Compound  Space group  Case  Functional  Result
PdNi7  P4/mmm, tetragonal  Pt(Ni) center (site 3 of 4), 7.14% Pt-doped  DFT-PBEsol  lattice constant a 2.540 Å; lattice constant c 14.00 Å; mean distance from the doped site to its 12 nearest neighbours 2.543 Å; change in volume per atom 2.848 %
CaGeP2O8  C2/c, monoclinic  neutral V(Ca) center, supercell size: 48 atoms  LC-ωPBE  theoretical widest gap near the Fermi level 6.308 eV; theoretical gap between filled and empty levels 5.517 eV; net spin moment of the cell 2 μB; largest spin moment on one atom 0.600 μB
Ag4TaVP2O12  Cm  -  DFT-HSE06  theoretical band gap 2.74 eV
Pb2OClI  C2/m, monoclinic  F(O) center, sublattice concentration 1/6  DFT-r2SCAN  lattice constant a 6.388 Å; lattice constant b 13.12 Å; lattice constant c 6.666 Å; mean distance from the doped site to its 4 nearest neighbours 2.567 Å; change in volume per atom -0.265 %